tetragonal Ta$_4$N$_3$ (No. 139), Ti at an interstitial site, rock-salt (B1) derivative with ordered vacancies
functional: optB86b-vdW on r2SCAN geometries
remark: not checked against measurements
dissolution energy of Ti, referenced to bulk Ti: 6.49 eV

cubic hafnium mononitride (No. 225), Ca dopant on a Hf site, Δμ$_i$ ≤ 0 and vacancy E$_f$ ≥ 0 as the only bounds on the rich limits, no limits from other compounds
functional: r2SCAN
remark: not checked against measurements
heat of solution of bulk calcium at the Hf-rich limit: -0.16 eV
heat of solution of bulk calcium at the N-rich limit: -1.04 eV

hexagonal molybdenum monophosphide (No. 187), N at a vacancy trap on the Mo sublattice, N adjacent to 3 P and 1 Mo, including the cost of creating the vacancy, NH$_3$ as N source with H$_2$ as by-product, elemental reservoir for the removed Mo
functional: r2SCAN
remark: not checked against measurements
heat of solution without zero-point correction: 4.92 eV
heat of solution with zero-point correction: 4.50 eV

W2N (I41/amd), Ni on W's site
functional: PBEsol on r2SCAN geometries
remark: not checked against measurements; the host's order may not be its lowest
Ni impurity formation energy, referenced to bulk Ni and bulk W: 0.19 eV

one Sb interstitial in phosphorus-doped silica glass with one P per eight Si, charge state 0, ground-state site in each structural model, averaged over models
functional: r2SCAN
remark: not checked against measurements; the glass is a bond-switching model
dissolution energy relative to bulk Sb: 2.58 eV
solution energy relative to a free Sb atom: 0.04 eV

interstitially incorporated Co in amorphous Al$_2$SiO$_5$, charge state q = +3, electron chemical potential at midgap, average over the cells' most stable sites
functional: r2SCAN+rVV10 on r2SCAN geometries
remark: not checked against measurements; a learned potential made the glass; charge or spin leaves the guest in some cells
dissolution energy relative to bulk Co: 4.18 eV
solution energy relative to a free Co atom: -0.71 eV

an extra Mo atom in amorphous Al2SiO5, charge +2, Fermi level at mid-gap, mean over cells' lowest sites
functional: r2SCAN
remark: not checked against measurements; a learned potential made the glass
dissolution energy relative to bulk Mo: 2.50 eV
solution energy relative to a free Mo atom: -3.11 eV

trigonal ditantalum carbide (No. 164), Cd dopant on a C site
functional: optB86b-vdW on r2SCAN geometries
remark: not checked against measurements
dissolution energy of Cd with bulk Cd and diamond as reference states: 9.26 eV

amorphous La2Si2O7, one Ar atom, at one cell's lowest site, centred 1.57 Å from the nearest atom of the undisturbed glass, closest contact Ar to O 3.03 Å
functional: PBE0-D3(BJ) on r2SCAN+rVV10 geometries
remark: not checked against measurements; a learned potential made the glass; bonds of the glass change
E$_{sol}$ (vs. free gas, < 0 if bound): 0.48 eV

TaB2 (P6/mmm), Au on Ta's site
functional: optB86b-vdW on r2SCAN geometries
remark: not checked against measurements
Au impurity formation energy, referenced to bulk Au and bulk Ta: 5.01 eV

hexagonal Ti$_2$AlN (No. 194), Hf dopant on an Al site
functional: PBEsol on r2SCAN geometries
remark: not checked against measurements
Hf impurity formation energy, referenced to bulk Hf and bulk Al: 1.22 eV

TaSi2 (P6222), Sc on Ta's site, rich limits set by the pure elements or spontaneous vacancies, ignoring other compounds
functional: r2SCAN
remark: not checked against measurements
heat of solution of bulk scandium at the Ta-rich limit: 0.24 eV
heat of solution of bulk scandium at the Si-rich limit: -1.14 eV

RhSi (Pnma), Ti on Si's site, rich limits set by the pure elements or spontaneous vacancies, ignoring other compounds
functional: RPBE on r2SCAN geometries
remark: not checked against measurements
heat of solution of bulk titanium at the Rh-rich limit: -0.60 eV
heat of solution of bulk titanium at the Si-rich limit: 0.98 eV

tetragonal niobium trialuminide (No. 139), Rh dopant on a Nb site
functional: optB86b-vdW on r2SCAN geometries
remark: not checked against measurements
Rh impurity formation energy, referenced to bulk Rh and bulk Nb: 0.14 eV

cubic RuTi (No. 221), Si dopant on a Ti site
functional: RPBE on r2SCAN geometries
remark: not checked against measurements
Si impurity formation energy, referenced to bulk Si and bulk Ti: -0.16 eV

an extra Ti atom in hydrogenated amorphous silicon carbonitride (SiCN:H) with 39% H, charge +3, Fermi level at mid-gap, mean over cells' lowest sites
functional: r2SCAN+rVV10 on r2SCAN geometries
remark: not checked against measurements; the glass is a bond-switching model; the glass settled further in some cells
dissolution energy relative to bulk Ti: 4.37 eV
solution energy relative to a free Ti atom: -0.51 eV

an extra Mo atom in amorphous Al3O3N, charge +1, Fermi level at mid-gap, mean over cells' lowest sites
functional: r2SCAN+rVV10 on r2SCAN geometries
remark: not checked against measurements; a learned potential made the glass
dissolution energy relative to bulk Mo: 3.25 eV
solution energy relative to a free Mo atom: -2.74 eV

hexagonal dipalladium silicide (No. 189), C at an interstitial site, C in its ground-state site, adjacent to 2 Si and 3 Pd, diamond as the carbon reference state
functional: r2SCAN
remark: not checked against measurements
heat of solution without zero-point correction: 2.50 eV

cubic OsAl (No. 221), Be dopant on an Al site, Δμ$_i$ ≤ 0 and vacancy E$_f$ ≥ 0 as the only bounds on the rich limits, no limits from other compounds
functional: PBEsol on r2SCAN geometries
remark: not checked against measurements
heat of solution of bulk beryllium at the Os-rich limit: 0.38 eV
heat of solution of bulk beryllium at the Al-rich limit: 1.09 eV

tetragonal Ti$_2$CN (No. 141), F at a vacancy trap on the C sublattice, F coordinated by 6 Ti, one N_C antisite, vacancy formation included, F from HF releasing H$_2$, removed C referenced to elemental C
functional: PBEsol on rescaled r2SCAN geometries
remark: not checked against measurements
heat of solution without zero-point correction: 0.10 eV
solution energy including r2SCAN zero-point energy: 0.04 eV

VSi2 (P6222), F trapped at a vacancy of V, F next to 3 Si, including the vacancy's formation, F taken from HF with release of H2, removed V referred to the pure element
functional: r2SCAN
remark: not checked against measurements
heat of solution without zero-point correction: 4.84 eV
heat of solution with zero-point correction: 4.77 eV

tetragonal Ru$_2$Al$_3$ (No. 139), Ti dopant on an Al site, most favorable crystallographically distinct site
functional: PBEsol on r2SCAN geometries
remark: not checked against measurements
Ti impurity formation energy, referenced to bulk Ti and bulk Al: -0.45 eV

interstitially incorporated P in amorphous W$_{36}$Si$_{14}$N$_{50}$, geometry-optimized from the largest cavities, site average
functional: PBEsol on r2SCAN geometries
remark: not checked against measurements; a learned potential made the glass; the glass settled further at some sites
dissolution energy relative to bulk P: -0.07 eV

TiAlN2 (I41/amd), interstitial I, most stable site, I taken from HI with release of H2
functional: RPBE on rescaled r2SCAN geometries
remark: not checked against measurements; the small cell strains the interstitial, raising its energy
heat of solution without zero-point correction: 13.58 eV
solution energy including r2SCAN zero-point energy: 13.62 eV

tetragonal dimolybdenum nitride (No. 141), Hf dopant on a Mo site
functional: r2SCAN
remark: not checked against measurements; the host's order may not be its lowest; the perfect host can distort, which makes this less sure; the ideal crystal is unstable in this method; may not be converged with the cell's size
Hf impurity formation energy, referenced to bulk Hf and bulk Mo: -2.17 eV

hexagonal tantalum mononitride (No. 189), Mn dopant on a Ta site, most favorable crystallographically distinct site, rich conditions limited only by the pure elements or spontaneous vacancies, no other intermetallics or compounds included
functional: RPBE on r2SCAN geometries
remark: not checked against measurements; may not be converged with the cell's size
heat of solution of bulk manganese at the Ta-rich limit: 1.65 eV
heat of solution of bulk manganese at the N-rich limit: -0.32 eV

interstitially incorporated Ir in amorphous Ta$_3$N$_5$, charge state q = -1, electron chemical potential at midgap, average over the cells' most stable sites
functional: PBEsol on r2SCAN geometries
remark: not checked against measurements; a learned potential made the glass; charge or spin leaves the guest in some cells; this method may prefer other sites
dissolution energy relative to bulk Ir: 0.99 eV
solution energy relative to a free Ir atom: -7.39 eV

cubic scandium trialuminide (No. 221), Bi dopant on a Sc site
functional: RPBE on r2SCAN geometries
remark: not checked against measurements
Bi impurity formation energy, referenced to bulk Bi and bulk Sc: 4.45 eV

trigonal tantalum heminitride (No. 162), K dopant on a Ta site, Δμ$_i$ ≤ 0 and vacancy E$_f$ ≥ 0 as the only bounds on the rich limits, no limits from other compounds
functional: RPBE on r2SCAN geometries
remark: not checked against measurements
heat of solution of bulk potassium at the Ta-rich limit: 5.44 eV
heat of solution of bulk potassium at the N-rich limit: 4.26 eV

NbC (Fm-3m), interstitial Re
functional: optB86b-vdW on r2SCAN geometries
remark: not checked against measurements
dissolution energy of Re, referenced to bulk Re: 9.26 eV

interstitially incorporated Ru in amorphous CaMgSi$_2$O$_6$, charge state q = +4, electron chemical potential at midgap, average over the cells' most stable sites
functional: PBEsol on r2SCAN geometries
remark: not checked against measurements; a learned potential made the glass
dissolution energy relative to bulk Ru: 6.07 eV
solution energy relative to a free Ru atom: -1.70 eV

cubic titanium mononitride (No. 225), Bi dopant on a N site
functional: PBEsol on r2SCAN geometries
remark: not checked against measurements
heat of solution of bismuth (references: bulk Bi, N$_2$): 12.80 eV